When a Cl atom (in ClOS; bonded to S) of reacted SOCl2 (split into ClOS (on Si) and Cl (on Ge)) on Si0.5Ge0.5(100)-(2×1), with one H on each dimer atom (coverage 0.82 per nm²) is calculated with r2SCAN+rVV10 (remark: one random arrangement of the alloy; other products may be lower), the bond length Cl-S is 2.05 Å and the height above the adsorbate-free surface's top heavy atom is 2.8 Å.
When a Cl atom (bonded to S; one of 2 alike) of gaseous sulfuryl chloride (SO2Cl2) (isolated molecule) is calculated with r2SCAN+rVV10, the bond length Cl-S is 2.03 Å.